one C atom on free-standing pristine monolayer 1H-WS2, at the transition state for passing through by HSE06-D3(BJ) on r²SCAN+rVV10 geometries (remark: the top is a crossing of two spin states, not a saddle) -> size of the largest atomic moment that opposes the main one (in its PAW sphere) 0.18 μB, size of the largest atomic moment (in its PAW sphere) 0.18 μB, computed gap between the filled and empty levels at Γ (in a periodic sheet of 81 atoms) 0.94 eV